Formula & Space group & Theory & Remark & Result \\
\hline
cubic tetranickel nitride & - & r²SCAN & - & highest magnetic moment on any atom 1.10 Bohr magnetons; magnitude of the spin polarization at the Fermi level 0.0 % \\
MnUF6 & P21/m & r2SCAN+U & the magnetic order is undecided & highest magnetic moment on any atom 4.25 Bohr magnetons; magnetic polarization J 0.00 T; FM stabilisation energy against the most favourable competing order 0.0 meV per magnetic atom \\
hexagonal intermetallic Sc$_5$OsSn$_3$ & P6$_3$/mcm & r²SCAN & - & highest magnetic moment on any atom 0.21 Bohr magnetons; magnetic polarization J 0.00 T; magnitude of the spin polarization at the Fermi level 0.0 %; FM stabilisation energy against the most favourable competing order -3 meV per magnetic atom \\
monoclinic VCoSiO$_5$ & Cc & r2SCAN+U & - & highest magnetic moment on any atom 2.58 Bohr magnetons; magnetic polarization J 0.00 T; FM stabilisation energy against the most favourable competing order -3.6 meV per magnetic atom \\
triclinic Cs$_3$NiO$_6$ & P-1 & r2SCAN+U & the magnetic order is undecided & highest magnetic moment on any atom 0.78 Bohr magnetons; magnetic polarization J 0.05 T; FM stabilisation energy against the most favourable competing order -1 meV per magnetic atom \\
YFe4B8 & Fmmm & r²SCAN & - & highest magnetic moment on any atom 1.19 Bohr magnetons; magnetic polarization J 0.00 T; magnitude of the spin polarization at the Fermi level 0.0 %; FM stabilisation energy against the most favourable competing order -151 meV per magnetic atom \\
tetragonal Ce$_2$MoTcSi$_2$ (cerium molybdenum technetium silicide) & P-4m2 & PBE & - & highest magnetic moment on any atom 0.13 Bohr magnetons; magnetic polarization J 0.03 T; magnitude of the spin polarization at the Fermi level 13 %; FM stabilisation energy against the most favourable competing order 0.0 meV per magnetic atom \\
rhombohedral CuRhF$_6$ (copper rhodium fluoride) & R-3 & r²SCAN & - & highest magnetic moment on any atom 0.99 Bohr magnetons; magnetic polarization J 0.25 T; FM stabilisation energy against the most favourable competing order 39 meV per magnetic atom \\